DFT results

When the reaction O-ZnEt* + O3 → O-Zn(CH2CH2-OOOH)* (oxidant's insertion; following O-H* + ZnEt2 → O-ZnEt* + C2H6; the grafted Zn is bonded to one O and one OH of the surface) on hydroxylated wurtzite ZnO(0001), with 5.6 bridging OH per nm² (1.08 nm² cell) is calculated with HSE06-D3(BJ)//r²SCAN+rVV10 (remark: not checked against measurements; a higher saddle may lie on the way; a spin crossing wasn't calculated; an electron probably moves on adsorption; its electronic state is in doubt; one determinant describes ozone poorly; the polar slab has an unscreened field; the surface has already gained unpaired spins), the transition-state energy relative to the adsorbed state is 0.79 eV.
We ran DFT-LDA on GaN (wurtzite), Si content 6.25% of cation sites, compensating cation vacancies 2.08% of cation sites (σ = 0, Ga44Si3N48 SQS (one configuration), homogeneous P reversal, wurtzite → h-BN-like → inverted wurtzite) (remark: not checked against measurements) and found that its barrier height for polarization switching is 452.5 meV per formula unit, its E_reversed − E_initial (dopants fixed in place) is 0.0 meV per formula unit and its ½ΔP on switching, c-axis component is 138.4 μC/cm².
When substitutional Ru on the Si site (Ru_Si) in zincblende GeSi (ordered model, charge q = 0) is calculated with r²SCAN, the distance between Ru and its 4 nearest Ge neighbours is 2.38 Å and the harmonic ruthenium–germanium stretch constant for the 4 closest germanium atoms is 9.9 eV/Å².
When BaTiO3 with the perovskite structure ((111) epilayer, in-plane strain -2%, space group R3m, pseudocubic a ≤ b ≤ c, monodomain, strain clamped, T = 0 K) is calculated with GGA-PBEsol (remark: the same calculation in r2SCAN+rVV10 missed its lab check; functionals disagree over twofold along one direction; the cell is polar, so this may be a frozen ferroelectric's response), the minimum principal static relative permittivity is 55.1, the second-largest principal static dielectric constant is 83.0 and the largest principal static dielectric constant is 83.5.
When N on O's site in cubic Y2O3 (Ia-3) (in its lowest form at each charge) is calculated with r²SCAN (remark: not checked against measurements), the relaxation volume for q = -1, EF at the VBM is 4.0 Å³, the Ω_rel for q = -1 with EF at the conduction-band minimum is -0.4 Å³, the lowest (most negative or least positive) strain derivative of the formation energy among defect orientations, (001) biaxial tension, charge state -1, Fermi level at the valence band maximum is -42 meV/%, the maximum dE_f/dε over defect orientations for biaxial tensile strain in the (001) plane, q = -1, EF at the VBM is -32 meV/%, the lowest slope of formation energy vs. tensile strain among defect orientations, uniaxial stress along [110], charge -1, Fermi level at the valence band maximum is -27 meV/% and the maximum strain derivative of the defect formation energy over orientations, uniaxial tension along [110], charge state -1, Fermi level at the VBM is -3 meV/%.
When an isolated pair of neutral Hf and Re atoms (lowest electronic state found, relative to the separate atoms) is calculated with scalar-relativistic LDA (remark: not checked against measurements; lacks spin-orbit coupling, which matters here), the two-body interaction energy at 1.8 Å separation is -2.714 eV and the two-body interaction energy at 2 Å separation is -5.251 eV.
When a slab model of the tetragonal ZrO2 (001) surface (P42/nmc, free-standing, 6 cation layers) (hkl in the 3.6 × 3.6 × 5.2 Å cell setting, O → 2 Cl substitution at a coverage of 1 per 26 Å² on each surface) is calculated with r²SCAN+rVV10 (remark: not checked against measurements; it may have no barrier to the lower form; only metastable), the mean d(M–Cl_2c) at the surface is 2.63 Å, the Bader partial charge averaged over surface chlorine atoms bridging 2 cations is -0.65 e, the mean d(M–O_2c) at the surface is 1.88 Å, the Bader partial charge averaged over surface oxygen atoms bridging 2 cations is -1.12 e, the mean d(M–O_4c) at the surface is 2.21 Å and the Bader partial charge averaged over surface oxygen atoms bridging 4 cations is -1.35 e.
We ran r²SCAN + spin-orbit coupling + Boltzmann transport with a constant mean free path on Li2Pd3B (P4332, #212) (geometry optimized at the r²SCAN level) (remark: the same calculation in r2SCAN missed its lab check) and found that its 295 K Hall concentration (unsigned, from the mean Hall coefficient) is 0.971 ×10²² cm⁻³ and its 295 K Hall mobility per nm of MFP is 2.76 cm2/V·s.